Computed values

According to DD-PBE0 on HSE06 geometries, substitutional Al on the Ti site next to an O monovacancy in rutile (titanium(IV) oxide) (charge 0, spin 1/2, about C1 symmetry, nucleus: Ti with 6 O at 1.91 to 2.01 Å, 3.54 Å from the atom with the most spin) (remark: hardly checked against measurements for such a metal; much of the isotropic part may be the PAW potential's error; the orbital term is left out, and may be large) has an isotropic ⁴⁷Ti hyperfine coupling a of -3.45 MHz.